Simulation summary

At the PBEsol level, the band of the bend of OH bonded to two Hf (the 4th highest in wavenumber of 6 such; 2 modes per cell) on a-HfO2 with 6.7 surface OH sites per nm² (1.2 nm² cell) (remark: not checked against measurements; one small patch, and a learned potential made the glass) shows an IR band intensity per simulation cell (electric field along the surface normal) of 53 km/mol. According to LAK on r²SCAN+rVV10 geometries, Sb-doped 2H-MoTe2 (P63/mmc) with 2.08% of Te sites substituted (5.4×10²⁰ cm⁻³) (bulk layered crystal, periodic array of neutral dopants, at the undoped r2SCAN+rVV10 lattice, no spin-orbit coupling) (remark: the same calculation in HSE06 missed its lab check) has an optical mass for E ∥ c in the rigid-band model of the undoped crystal at matched hole density of 1.98 m_0 and an optical mass for E ⊥ c in the rigid-band model of the undoped crystal at matched hole density of 0.984 m_0. According to DD-PBE0 on HSE06 geometries, a strontium dopant on a lanthanum site adjacent to hydrogen at an interstitial site in hexagonal La2O3 (charge -1, spin 1/2, about Cs symmetry, nucleus: La with 7 O at 2.32 to 2.81 Å, 4.76 Å from the atom with the most spin) (remark: this charge is never the stable one) has a local spin population from Voronoi analysis of 0.004 electrons. According to LAK on r²SCAN geometries, an O atom (bonded to 1 Ga and 2 Zn; to 1 Ga and 3 Zn without the defect; 1.78 Å from the defect) at interstitial H (charge -1; as a hydroxyl; nearest metals Zn at 2.4 Å, Ga at 2.5 Å, Ga at 2.6 Å, Zn at 2.6 Å and Ga at 2.9 Å) in amorphous Ga-Zn oxide (Ga:Zn = 1:1) (remark: such values missed their lab check; a learned potential made the glass; metals trap two of the electrons) has a ¹⁷O C_Q of -2.58 MHz. At the DLPNO-CCSD(T)/CBS//B3LYP-D4 plus ωB97M-V/SMD solvation level, Si-H cleavage by NH2O⁻(aq) in Si(SiH3)F2-H (cluster model for Si) (3 further explicit waters, etchant at 1 mol/L, associative path) (remark: this method missed its lab check) shows a Gibbs free energy of the reactant complex relative to the separated reactants at 25 °C of 29.4 kJ/mol, a relative Gibbs energy of intermediate 1 (adduct, 25 °C, separated reactants = 0) of -59.0 kJ/mol, a Gibbs energy change from the separated reactants to transition state 2 (formation of the Si–O bond accompanied by hydrogen transfer) at 25 °C of -1.5 kJ/mol, a second-intermediate free energy referenced to the free reactants (adduct, 25 °C) of -23.1 kJ/mol, a Gibbs energy of the third transition state relative to the separated reactants, Si-H breaks and H transfer, 25 °C of 4.5 kJ/mol and a ΔG_PC relative to isolated reactants (T = 25 °C) of -139.9 kJ/mol. According to r2SCAN, a Zn atom (with a share of the trapped electrons; neighbours O at 2.00, 2.02 and 2.05 Å; nearest metal Zn at 2.53 Å; 1.69 Å from the defect) at an O vacancy (charge 0; the missing O was bonded to 1 Ga and 3 Zn; nearest metals Zn at 1.7 Å, Zn at 1.7 Å, Zn at 1.9 Å, Ga at 2.1 Å and Ga at 3.3 Å) in amorphous In-Ga-Zn-O (In:Ga:Zn = 1:3:6) (remark: such values missed their lab check; a learned potential made the glass) has a C_Q (e²qQ/h) of ⁶⁷Zn of -12.9 MHz and an electric-field-gradient (EFG) asymmetry η of 0.66. According to HSE06-D3(BJ)//r²SCAN+rVV10, the reaction Co* + 2 Cl* + 2 HI(g) → CoI2(g) + 2 HCl(g) at the added Co atom (originally bonded to 4 Cl) on CoCl2(10-14) with one added CoCl2 unit (1.49 nm² cell) (remark: r2SCAN+rVV10 missed its lab check on which materials etch) has a ΔE_rxn per atom removed (overall reaction) of 1.00 eV. According to LAK on r²SCAN geometries, AlN (space group P63mc) with 1.39% Ge occupancy of the Al sites (6.7×10²⁰ Ge atoms per cm³) (periodic array of neutral dopants, at the undoped r2SCAN lattice, no spin-orbit coupling) (remark: not checked against measurements; the conduction band edge is ill-defined) has a doping-induced energy shift of the lowest sublevel of the split minority-spin conduction band minimum of -0.437 eV, a spectral wt. (lowest CB-edge sublevel, minority spin) of 42 %, an energy of the second-lowest minority-spin CBM-derived level relative to the undoped CBM of 0.203 eV and a minority-spin spectral weight of the second-lowest level of the split conduction band edge of 55 %. At the DD-PBE0 on HSE06 geometries level, N on O's site next to Ti on Zr's site in monoclinic ZrO2 in P21/c (charge +2, spin 1/2, on the O site with 3 Zr at a mean 2.09 Å, about C1 symmetry, nucleus: Ti with 6 O at 1.92 to 2.28 Å and 1 N at 2.02 Å, part of the defect, 2.02 Å from the atom with the most spin) shows a local spin population from Voronoi analysis of -0.034 electrons. At the PBEsol ΔSCF on r²SCAN+rVV10 geometries level, a C atom (in C5H5MgO3; bonded to H, 2 C and Mg) of the adsorbed product of the step O-Mg(C5H5)* + O3 → O-Mg(C5H5O3)* (earlier: MgCp2 binds at O-H and loses Cp as CpH) on hydroxyl-terminated MgO(111) with 13.1 bridging OH groups per square nanometer (coverage 1.09 per nm²) (remark: not checked against measurements; the product may have lower forms) shows a C 1s binding energy shift relative to C bonded to H, 2 C and Mg in gas-phase MgCp2 of -3.30 eV. At the HSE06 level, a sulfur dopant on an oxygen site adjacent to a vacancy on the zinc sublattice in wurtzite ZnO (in its lowest form at each charge) (remark: not checked against measurements) shows a P_min (q = -2, E_F at VBM), lowest principal value of the elastic dipole tensor P_ij (P > 0 for expansion) of 6.0 eV, an intermediate principal value of the elastic dipole tensor (positive = expansive) for charge state -2, Fermi level at the VBM of 7.3 eV and a P_1 in the -2 charge state for E_F = E_v (elastic dipole principal values ordered P_1 ≥ P_2 ≥ P_3, positive for dilatation of the crystal) of 8.1 eV. At the r²SCAN+rVV10 level, the reaction O-H* + WF6 → O-WF5* + HF (first ligand exchange) on α-quartz SiO2(0001) with 9.7 geminal silanols per nm² (1.44 nm² cell) shows a new W-O bond length in the product of 1.85 Å. At the DD-r²SCAN level, a substitutional arsenic dopant adjacent to a substitutional zinc dopant in Si-I (net spin 1 μB at charge 0 and 0 μB at charge -1) shows a ΔQ (0/-1) of 1.26 amu^½ Å and a maximum atomic displacement between charge states 0 and -1 of 0.07 Å. According to PBEsol, the band of the bend of NH bonded to two Si (mixed with the antisymmetric Si-N stretch of NH bonded to two Si; one mode per cell) at the reacting site after the step N-H* + Hf(OMe)4 → N-Hf(OMe)3* + MeOH on (0001) surface of β-Si3N4 bearing 6.0 NH2 and 6.0 NH per square nanometer (1.5 nm² cell) (remark: not checked against measurements; the product may have lower forms) has an IR band intensity per simulation cell (electric field along the surface normal) of 20 km/mol. According to r2SCAN, a rhodium dopant on a silicon site in orthorhombic Si2CN4 in Aea2 (remark: the spin is unsure) has an on-site magnetic moment of Rh in the +2 charge state, integrated over the PAW sphere of 0.18 μB, an on-site magnetic moment of Rh in the 0 charge state, integrated over the PAW sphere of 0.50 μB, an on-site magnetic moment of Rh in the -3 charge state, integrated over the PAW sphere of 1.50 μB and an on-site magnetic moment of Rh in the -4 charge state, integrated over the PAW sphere of 0.86 μB. At the DD-PBE0 on HSE06 geometries level, a beryllium dopant on an aluminum site adjacent to a scandium dopant on an aluminum site in wurtzite AlN (charge +1, spin 1, about C1 symmetry, nucleus: Sc with 4 N at 2.02 to 2.14 Å, part of the defect, 3.77 Å from the atom with the most spin) (remark: not checked against measurements) shows an eQV_zz/h at the ⁴⁵Sc nucleus of -19.1 MHz. At the HSE06 on r²SCAN geometries level, a metal with a share of the trapped electrons at an O vacancy holding one H (charge -1; with two electrons trapped on metals) in amorphous oxide of In and Ga in the atomic ratio 2:1 (remark: such values missed their lab check; a learned potential made the glass; most sites may ionize in a larger cell; some sites aren't minima in HSE06; some sites include a lasting rearrangement of the glass; most sites are probably less stable than at charge +1) shows a ⁷¹Ga nuclear quadrupole coupling constant C_Q (mean absolute value, 16 sites with Ga in that position) of 18.1 MHz, a minimum magnitude of C_Q(⁷¹Ga) over 16 such Ga sites of 9.3 MHz, a maximum magnitude of C_Q(⁷¹Ga) over 16 such Ga sites of 30.8 MHz, a SD (1σ) of absolute ⁷¹Ga C_Q values (16 Ga sites) of 5.7 MHz, a mean magnitude of the ⁷¹Ga quadrupole coupling constant C_Q over the 11 sites bonded to 3 O of 18.8 MHz and a mean magnitude of the ⁷¹Ga quadrupole coupling constant C_Q over the 4 sites bonded to 4 O of 17.4 MHz. At the r²SCAN+rVV10 on rev-vdW-DF2 geometries level, an ordered monolayer of the alcohol C4H10O (R-OH → RO* + H*, R = butyl, H* on a surface anion) on unpassivated (110) face of rutile-structured GeO2 (3.74 molecules per nm², 2 per cell) (remark: this kind of calculation missed its lab check; sensitive to the slab's thickness; such changes were mostly too negative; protons moved, so the layer isn't quite the equation's product) shows a WF shift vs. uncoated substrate (flat-band vacuum-level step) of -2.33 eV. At the r²SCAN+rVV10//rev-vdW-DF2 level, adsorbed HCHO on Mo(110) with preadsorbed N(CH3)2 at 4.5 per nm² (1.12 nm² cell) (remark: the same calculation in rev-vdW-DF2 missed its lab check on clean surfaces; the layer rearranges into a higher form than its reference, and a lower one may exist) shows an adsorption energy E_ads (negative = bound) of -2.14 eV and a change in E_ads with respect to the pristine surface (positive = less strongly bound) of 0.54 eV. According to r2SCAN, an In atom (bonded to 5 O; 3.81 Å from the defect) at an O vacancy with one H 2.3 Å away (charge -1; as H on metal; the missing O was bonded to 1 In and 3 Zn; the metals nearest to the vacant site are In at 1.5 Å, Zn at 1.7 Å, Zn at 1.9 Å, Zn at 2.4 Å and Zn at 3.4 Å) in amorphous oxide of In and Zn in the atomic ratio 1:1 (remark: such values missed their lab check, which had only other elements; a learned potential made the glass; it may ionize in a larger cell; metals trap two of the electrons, and in HSE06 such forms are almost never as stable as charge +1) has a ¹¹⁵In C_Q of -128 MHz and an electric-field-gradient (EFG) asymmetry η of 0.67. At the r2SCAN level, an In atom (bonded to 6 O; 3.54 Å from the defect) at interstitial H (charge -1; as a hydroxyl; nearest metals In at 2.6 Å, In at 2.7 Å, In at 2.7 Å, In at 2.9 Å and In at 3.5 Å) in amorphous In2O3 (remark: not checked against measurements; a learned potential made the glass; it may ionize in a larger cell; metals trap two of the electrons, and in HSE06 such forms are almost never as stable as charge +1; includes a lasting rearrangement of the glass; without the cell's charged background, about 0.2 eV higher per unit of positive charge; with the core hole its sign may differ) shows an initial-state ΔBE(In 1s) vs. the In mean in the defect-free film of -0.80 eV and an In 1s BE shift (initial state only, same atom, defective minus pristine) of -0.09 eV. At the HSE06 on r²SCAN geometries level, an H atom (neighbours Zn at 1.64 Å (which has 3 O), Ga at 1.86 Å (4 O); nearest O at 2.41 and 2.54 Å) at interstitial H (charge -1; as H on metal; nearest metals Zn at 1.6 Å, Ga at 1.9 Å, Ga at 3.0 Å, Ga at 3.1 Å and Ga at 3.2 Å) in amorphous In-Ga-Zn-O (In:Ga:Zn = 1:2:1) (remark: such values missed their lab check, which had only other elements; a learned potential made the glass; usually not the lowest form at this charge) shows a nuclear quadrupole coupling constant C_Q of ²H of 0.063 MHz and an electric-field-gradient (EFG) asymmetry η of 0.33. At the LAK on r²SCAN geometries level, InAlP2 (P-4m2) with 3.12% of the P sites occupied by Se (6.8×10²⁰ cm⁻³) (ordered alloy, periodic array of neutral dopants, at the undoped r2SCAN lattice, no spin-orbit coupling) (remark: not checked against measurements) shows an E_C at 0.21 of ΓZ minus E_CBM (undoped host) of 0.137 eV, a Δ(E_valley − E_CBM) on doping for the conduction valley at fraction 0.21 from Γ toward Z of 0.002 eV, an energy of the R conduction valley above the CBM, undoped host of 0.323 eV and a doping-induced change in the separation of the R conduction valley from the CB minimum of -0.038 eV. At the rev-vdW-DF2 level, the deposition of ZrSi2(s) from ZrI4(g) and 4 SiH3N(CH3)2(g), releasing 4 CH3NCH2(g), 2 SiI2(g) and 8 H2(g) (remark: this method missed its lab check, putting depositions too far uphill) shows a ΔE_elec of reaction of 8.40 eV, a reaction free energy ΔG(T = 200 °C, p_i = 1 bar for each gas) of 1.95 eV, a reaction free energy ΔG(T = 300 °C, p_i = 1 bar for each gas) of 0.82 eV and a reaction free energy ΔG(T = 400 °C, p_i = 1 bar for each gas) of -0.32 eV.